Computed values

r²SCAN gives Co4Mn4Si7PN16 (P-4) a theoretical density of 4.60 g cm⁻³, an energy relative to competing phases of 50 meV/atom, a cohesive energy Ec of 5.32 eV atom⁻¹ and an electronic DOS g(EF) of 0.26 per eV per atom.

r²SCAN predicts that Mn2BaN2 (Immm) has a K0 of 89 GPa.

r²SCAN+rVV10 gives wurtzite-derived cadmium germanium nitride a K0 of 167 GPa.

r²SCAN predicts that RuY2O4F (I4/m) (remark: the magnetic order is undecided) has a net magnetic moment μ of 0.03 μ_B/atom.

r²SCAN predicts that BeCaSi (P4/nmm) has a shear modulus of 50 GPa and an E of 119 GPa.

HSE06 predicts that SbCN2S2F6 (P-1) has a calculated smallest direct gap of 3.47 eV.

r²SCAN predicts that Mn6TeO12(0001) surface (R-3) has an E_surf of 0.85 J m-2.

r²SCAN gives Y2Ca2O5 (C2/m) a formation enthalpy of -3.45 eV atom⁻¹.